TeSe3O (space group P1) / HSE06 / calculated smallest direct gap: 2.307 eV
cubic Ag7Sn (space group Fm-3m, #225) / HSE12 / calculated band gap: 0.00 eV
tetragonal AuGaS2 (space group P4_2/m, #84) / MACE-MPA-0 (machine-learned potential) / volume: 30.8 Å³/atom
SrMoF6 (space group R-3) / PET-OMat-S (machine-learned potential) / shear modulus (Hill average): 17.54 GPa / Young's modulus (Hill average): 46.78 GPa / elastic constant C11: 71.39 GPa / elastic constant C12: 25.48 GPa / elastic constant C13: 43.15 GPa / elastic constant C33: 54.62 GPa
trigonal TaWMo2C4 (space group P3m1, #156) / PET-OMat-S (machine-learned potential) (remark: without LO-TO splitting) / highest zone-center phonon frequency: 723 cm-1
orthorhombic Sc3VO4Br4 (space group Fmm2, #42), under 3 GPa pressure / r2SCAN+D3(BJ) / largest spin moment on one atom: 1.627 μB
tetragonal Si5C3 (space group I-42m, #121) / PBE0 / calculated smallest direct gap: 1.587 eV
monoclinic ordered In0.5Al0.25Ga0.25Se (space group C2, #5), constrained to the In2AlGaS4 lattice / PBEsol / mean distance to the nearest neighbour: 2.546 Å / mean distance from the Se site to its 2 nearest neighbours: 2.406 Å
monoclinic MgMn3STe3 (space group C2, #5) / PBEsol / formation energy: -0.27 eV/atom
trigonal Cd2SnS3 (space group P-3m1, #164) / PBEsol / shear modulus (Hill average): 31.02 GPa / Young's modulus (Hill average): 81.76 GPa / elastic constant C11: 115.5 GPa / elastic constant C12: 54.51 GPa / elastic constant C13: 56.77 GPa / elastic constant C33: 106.3 GPa
Nb3CoAl3Ge2 (space group P-62m) / MACE-MPA-0 (machine-learned potential) (remark: without LO-TO splitting) / highest zone-center phonon frequency: 345 cm-1
Au2InGaTe4 (space group P1) / HSE06+D3(BJ) / calculated band gap: 0.73 eV
monoclinic BaCu2Sn2 (space group C2/m, #12) / SG4 / formation energy: -0.41 eV/atom
titanite-type CaGe2O5 (space group C2/c, #15), ε_biax = +1% in the (001) plane / PBEsol / lowest optical phonon at the zone centre (negative if imaginary): 79.50 cm⁻¹ / mean electronic relative permittivity: 3.897 / long-wavelength refractive index (mean over directions): 1.974
tetragonal LaNiAs (space group I4_1md, #109) / LDA / formation energy: -1.10 eV/atom
GaB4P4Sb (space group I-4) / PBEsol / transverse speed of sound in a polycrystal: 5.136 km/s / elastic Debye temperature: 696.9 K
trigonal PdAuCuSn2 (space group P3m1, #156) / HSE06 / lowest optical phonon at the zone centre (negative if imaginary): 42.80 cm⁻¹
tetragonal LaCd2SnGe (space group I4mm, #107) / PBEsol / resistivity times mean free path, ρλ (along c): 14.86 10⁻¹⁶ Ω m²
orthorhombic YNaSSe (space group Cmm2, #35), constrained to the YAgSSe lattice / HSE06 / calculated band gap: 2.87 eV
tetragonal ordered Cs0.5K0.5InPb (space group P4mm, #99) / SOGGA / bulk modulus: 16 GPa
Ti2FeIr2PdAl2 (space group P-4m2), +2% biaxial strain in the (001) plane, other dimensions held / SevenNet-l3i5 (machine-learned potential) / lowest optical phonon at the zone centre (negative if imaginary): -53.54 cm⁻¹
Ga2O3 (space group R-3) / B1WC / calculated smallest direct gap: 4.567 eV; vs lab value: Ga2O3 (β, C2/m): smallest direct gap = 4.9 eV (ARPES)
La2Sc2Si2N (space group I4/mmm) / PBEsol / phonon-limited resistivity at 300 K: 102.1 μΩ cm
hexagonal TaSnSe2 (space group P-6m2, #187) / r2SCAN+SOC / volume: 23.7 Å³/atom
tetragonal CaAg3Ga (space group I4mm, #107), constrained to the SrAg3Ga lattice / HSE06 / density of states within about 0.2 eV of the Fermi level: 0.393 states/eV per atom
Cu3TaSeS2Te (space group Cm) / TM / volume: 21.5 Å³/atom
trigonal MgZn2F6 (space group P-31m, #162), under 12 GPa pressure / WC / calculated band gap: 4.74 eV
triclinic MgTlAlSeTe3 (space group P1, #1) / r2SCAN+D3(BJ)-ATM / volume: 32.2 Å³/atom
Bi2Ir (space group Fm-3m) / r2SCAN / bulk modulus: 109 GPa
monoclinic Cu2ZnSiSSe3 (space group Cm, #8), ε_biax = +0.8% in the (001) plane / PBEsol / volume: 20.0 Å³/atom
rhombohedral CaIrGaMg (space group R3m, #160) / r2SCAN+rVV10 (remark: doubtful: it includes the strain energy of another functional's geometry) / formation energy: -0.40 eV/atom
Ta2PtPd (space group Cmmm), +1% biaxial strain in the (001) plane / r2SCAN / volume: 16.3 Å³/atom